Calculated properties

CuSn4 (P4/nbm) / PET-OMat-S (machine-learned potential) / second-order elastic constant C44: 11.41 GPa / VRH Poisson's ratio: 0.336 / polycrystalline longitudinal sound velocity: 3.043 km/s / aggregate shear-wave velocity V_S: 1.511 km/s / Θ_D (elastic): 173.9 K
Cd4GeSiO8 (P2/m, monoclinic), neutral Si(Cd) (site 1 of 2), 28-atom cell, from the pure elements / HSE06 (remark: doubtful: it includes the strain energy of another functional's geometry) / ΔE_f: 0.6 eV
CaYAgS3 (C2/m, monoclinic), P(S) (next to 4 Ag and 2 Y), 1 in 18 / HSE06 / ΔE_sub: 2.0 eV
TaPtAl (F-43m, cubic), (110) face, 19.1 Å film / rMS-RPBEl (remark: doubtful: it includes the strain energy of another functional's geometry) / γ_surf: 2.5 J/m2
BeCdHg2Te4 (I-4, tetragonal) / HSE06 / formation energy per atom: -0.4 eV/atom
NbCrPt6 (P4/mmm, tetragonal), Fe(Cr), 1 in 4 / PBEsol / density of states within about 0.4 eV of the Fermi energy: 0.837 states/eV per atom / electron spin polarization in an energy window around E_F: 24.90 % / total spin moment per cell: 15.19 Bohr magnetons / largest local spin magnetic moment μ_spin: 3.364 Bohr magnetons
Si11C (Pmm2), As substituting for Si (site 5 of 7), 1 in 44 / vdW-DF-cx (remark: doubtful: it includes the strain energy of another functional's geometry) / ΔE_sub: 0.0 eV
MgScZr2 (Pmm2) / r²SCAN / volume: 23 A^3/atom
Mn3Co5 (Pmm2) / MEAM (force field) / volume: 11 A^3/atom
B5P2AsSb2 (C2) / SG4 / volume: 14 A^3/atom
RbK2SnSb3 (Cm, monoclinic), (010) face, 6.5 Å film / r²SCAN (remark: doubtful: it includes the strain energy of another functional's geometry) / γ_surf: 0.3 J/m2
MgTa4Rh5 (P4/mmm, tetragonal), neutral v(Ta) (site 2 of 2), 40-atom cell / TM / density of states within about 0.4 eV of the Fermi energy: 0.745 states/eV per atom